At the r2SCAN ΔSCF on HSE06 geometries level, a Si atom (bonded to 5 O at 1.65 to 1.84 Å; 1.8 Å from the defect's centre; 2.3 Å into the amorphous SiO2 from the interface) at an O dangling bond (backed by one Si) (charge -1; 2.6 Å into the amorphous SiO2 from the interface) in a stack of SiO2 on Si(001) (model 2) (remark: atoms' shifts narrowly missed their lab check; one small model of the interface; the frozen core made Si's shifts 12% too large in test molecules) shows a change in the same atom's Si 2p binding energy on introducing the defect of -1.27 eV.